| Crystal | Symmetry | Case | Theory | Remark | Substitutional energy [eV] |
|---|---|---|---|---|---|
| BiPbAg2Ca4 | R-3m, #166 | Pd replacing Ag, 1 in 8 | DFT (PBE) | - | -0.2 |
| HfWCN | P3m1 | Nb substituting for Hf, 1 in 9 | SCAN | doubtful: it includes the strain energy of another functional's geometry | 0.3 |
| gamma-indium monoselenide | R3m, #160 | Sn replacing In (site 1 of 2), 1 in 14 | r²SCAN+D3(BJ)-ATM | - | 1.6 |
| TaTiC2 | R-3m, #166 | Nb replacing Ta, 1 in 7 | PET-OMat-S (machine-learned potential) | - | 0.3 |
| Hf2TiC3 | I4/mmm | B substituting for C (next to 5 Hf and 1 Ti), 1 in 15 | optB86b-vdW | doubtful: it includes the strain energy of another functional's geometry | 1.3 |
| AlGaIn2As4 | R3m, #160 | Ge replacing Ga, 1 in 4 | DFT (PBEsol) | - | 1.1 |
| Hf2SSeTe2 | P3m1, #156 | La replacing Hf (site 2 of 4), 1 in 12 | PET-OMAD-S (machine-learned potential) | doubtful: it includes the strain energy of another functional's geometry | 0.7 |
| PbSbS2Br | C2/m, #12 | As replacing S (4-fold site), 1 in 12 | r²SCAN+rVV10 | doubtful | 1.7 |
| In4Ga2PAs5 | P3m1 | Si substituting for As (site 2 of 5), 1 in 15 | MACE-MPA-0 (machine-learned potential) | - | 1.2 |
| AlInTi4C2 | P-6m2, #187 | S replacing C, 1 in 8 | DFT (PBEsol) | - | -0.3 |
| Na2LiSbO4 | P-6m2 | Mg substituting for Li, under -1% of biaxial strain in the (0001) plane (on the ordered crystal's own axes), 1 in 4 | DFT-LDA | doubtful: it includes the strain energy of another functional's geometry | -2.3 |
| SnSi4C5 | P3m1 | Sb substituting for Si (site 1 of 4), 1 in 16 | PET-MAD-S 1.6 (machine-learned potential) | - | 3.2 |